Computed values

| formula | symmetry | functional | mean distance from S to its 2 nearest neighbours [Å] |
|---|---|---|---|
| W₂MoS₆O₃ | Cmmm | DFT-PBEsol | 2.345 |
| In₄Ga₄Se₆TeS | Amm2 | DFT-PBEsol | 2.312 |
| SeS₂ | C2 | PBE+D3(BJ) | 2.173 |
| SnGe₂S₅O | P1 | DFT (r2SCAN) | 2.303 |